bare, unpassivated (100) TiN, surface Ti atom (bonded to 5 N, and to Cl of the adsorbate; 0.1 Å above the adsorbate-free surface's top heavy atom; one of 2 alike) beside reacted Cl2 (split into 2 × Cl (on Ti)), coverage 0.86 × 10¹⁴ cm⁻²
functional: RPBE ΔSCF on r2SCAN+rVV10 geometries
remark: its lab check passed, but had no case like this; its calibration, in a metal, may not carry over; other products may be lower
core-level Ti 2p3/2 binding energy (from the Fermi level, calibrated to one measured line): 455.28 eV